crystal & symmetry & theory & N(EF) [per eV per atom] \\
\hline
Ho7Co4InGe12 & P4/m & r²SCAN & 0.42 \\
La2PdCu2 & C2/m & r²SCAN & 0.58 \\